Calculated properties

Compound & Space group & System & Functional & Computed highest occupied to lowest unoccupied eigenvalue gap [eV] \\
\hline
Al3GaIn4Sb8 & R3m & Pb on the In site (PbIn) (site 1 of 2), 1 in 8 & HSE06 & 0.000 \\
GeSb4Se7 & P-3m1 & - & PBEsol & 0.029 \\